DFT results

Q: What does r2SCAN+rVV10 give for the (011) surface of Cs4Te2Se3S in Pm?
A: The surface energy is 0.2 J m-2.

Q: What does r2SCANh give for trigonal barium aluminate in P-31m?
A: The total magnetic moment per atom is 0.0 Bohr magnetons per atom.

Task: estimate the DFT-r2SCAN result for a (211)-oriented surface of tetragonal AgZnIn<sub>4</sub> in I422.
Answer: surface energy 0.5 J m-2

Q: What does r2SCAN's bands fitted to HSE06's (with spin-orbit coupling) give for TlCu3S2 in Pbcn?
A: The SOC-included HSE06 gap of the input bands is 0.70 eV.

Q: What does r2SCAN0 give for triclinic lanthanum(III) tungstate in P-1?
A: The total magnetic moment per atom is 0.0 Bohr magnetons per atom.

Task: estimate the r2SCAN, from the optical spectrum result for rhombohedral Ba<sub>4</sub>Bi<sub>3</sub>CdO<sub>12</sub> in R-3c (wavelength: 555, thickness: 200).
Answer: plasma frequency ω<sub>p</sub> of the free electrons 2.44 eV

Task: estimate the HSE06+D3 result for monoclinic Na<sub>4</sub>CaBi<sub>2</sub> in P2<sub>1</sub>/m.
Answer: E<sub>form</sub> -0.6 eV per atom

Task: estimate the r2SCANh result for rhombohedral GaSiCN in R3m.
Answer: E<sub>form</sub> -0.5 eV per atom